First-principles data

Calculations on vacant O site in amorphous In–Ga oxide (In:Ga = 1:5) (model 7 (180 atoms/cell)) with r2SCAN + transition-state theory (remark: a learned potential made the glass; not checked against measurements) yield a log10 of the defect diffusivity in cm²/s, charge +2, 100 °C of -21.1, a log10 of the defect diffusivity in cm²/s, charge +2, 200 °C of -17.2, a log10 of the defect diffusivity in cm²/s, charge +2, 300 °C of -14.7 and a log10 of the defect diffusivity in cm²/s, charge +2, 400 °C of -12.9.
Calculations on vacant O site in amorphous In–Ga–Zn oxide (In:Ga:Zn = 1:3:6) (model 8 (154 atoms/cell)) with HSE06 + transition-state theory with r2SCAN prefactors (remark: a learned potential made the glass; not checked against measurements) yield a log10 of the defect diffusivity in cm²/s, charge +2, 100 °C of -16.4, a log10 of the defect diffusivity in cm²/s, charge +2, 200 °C of -13.3, a log10 of the defect diffusivity in cm²/s, charge +2, 300 °C of -11.2 and a log10 of the defect diffusivity in cm²/s, charge +2, 400 °C of -9.8.
With HISS + transition-state theory with r2SCAN prefactors, we obtain for oxygen vacancy, low-density amorphous InGaZnO₄, 5.53 g/cc (model 1 (168 atoms/cell)) (remark: a learned potential made the glass; not checked against measurements) a log10 of the defect diffusivity in cm²/s, charge +2, 100 °C of -22.8, a log10 of the defect diffusivity in cm²/s, charge +2, 200 °C of -18.3, a log10 of the defect diffusivity in cm²/s, charge +2, 300 °C of -15.4 and a log10 of the defect diffusivity in cm²/s, charge +2, 400 °C of -13.4.
Calculations on H_i defect in amorphous In-Zn oxide, cation ratio In:Zn = 1:1 (model 3 (162 atoms/cell)) with HSE06 (relaxed in HSE06) + transition-state theory with r2SCAN prefactors (remark: a learned potential made the glass; the activation energy is too high, to judge by measurements) yield a log10 of the defect diffusivity in cm²/s, charge +1, 100 °C of -15.2, a log10 of the defect diffusivity in cm²/s, charge +1, 200 °C of -12.2, a log10 of the defect diffusivity in cm²/s, charge +1, 300 °C of -10.3 and a log10 of the defect diffusivity in cm²/s, charge +1, 400 °C of -9.0.
With HISS + transition-state theory with r2SCAN prefactors, we obtain for vacant O site in amorphous Ga–Zn oxide (Ga:Zn = 5:1) (model 6 (174 atoms/cell)) (remark: a learned potential made the glass; not checked against measurements) a log10 of the defect diffusivity in cm²/s, charge +2, 100 °C of -25.9, a log10 of the defect diffusivity in cm²/s, charge +2, 200 °C of -20.5, a log10 of the defect diffusivity in cm²/s, charge +2, 300 °C of -16.9 and a log10 of the defect diffusivity in cm²/s, charge +2, 400 °C of -14.5.
With r2SCAN + transition-state theory, we obtain for vacant O site in amorphous In–Ga oxide (In:Ga = 1:1) (model 2 (180 atoms/cell)) (remark: a learned potential made the glass; not checked against measurements; corrected for the glass's own relaxation) a log₁₀ D_eff (cm² s⁻¹) at 100 °C, accounting for trapping in charge state 0, with the Fermi level at the conduction-band minimum of -18.3, a log₁₀ D_eff (cm² s⁻¹) at 200 °C, accounting for trapping in charge state 0, with the Fermi level at the conduction-band minimum of -14.9, a log₁₀ D_eff (cm² s⁻¹) at 300 °C, accounting for trapping in charge state 0, with the Fermi level at the conduction-band minimum of -12.6 and a log₁₀ D_eff (cm² s⁻¹) at 400 °C, accounting for trapping in charge state 0, with the Fermi level at the conduction-band minimum of -11.1.
With DD-PBE0 + transition-state theory with r2SCAN prefactors, we obtain for an O vacancy in amorphous Ga-Zn oxide (Ga:Zn = 2:1) (168-atom sample no. 5) (remark: a learned potential made the glass; not checked against measurements; a lower path may be missing) a log₁₀ D_eff (cm² s⁻¹) at 100 °C, accounting for trapping in charge state 0, with the Fermi level at the conduction-band minimum of -42.0, a log₁₀ D_eff (cm² s⁻¹) at 200 °C, accounting for trapping in charge state 0, with the Fermi level at the conduction-band minimum of -33.4, a log₁₀ D_eff (cm² s⁻¹) at 300 °C, accounting for trapping in charge state 0, with the Fermi level at the conduction-band minimum of -27.8 and a log₁₀ D_eff (cm² s⁻¹) at 400 °C, accounting for trapping in charge state 0, with the Fermi level at the conduction-band minimum of -23.8.
With HSE06 + transition-state theory with r2SCAN prefactors, we obtain for H_i defect in amorphous In-Zn oxide, cation ratio In:Zn = 1:2 (sample average) (remark: a learned potential made the glass; the activation energy is too high, to judge by measurements) a log10 of the defect diffusivity in cm²/s, charge +1, 100 °C of -17.9, a log10 of the defect diffusivity in cm²/s, charge +1, 200 °C of -14.3, a log10 of the defect diffusivity in cm²/s, charge +1, 300 °C of -12.0 and a log10 of the defect diffusivity in cm²/s, charge +1, 400 °C of -10.4.